DFT results

crystal	symmetry	functional	result	experimental value
1T-GeI2	-	HSE06+D3	ΔEf -0.32 eV atom⁻¹	formation enthalpy -92 kJ/mol (298 K)
InCu4Sc	F-43m, no. 216	r2SCAN, with independent particles	extinction coefficient κ of the film at a wavelength of 193 nm 1.94; refractive index n of the film at 193 nm 1.02; thickness needed to block 193 nm light to OD 3 58 nm	-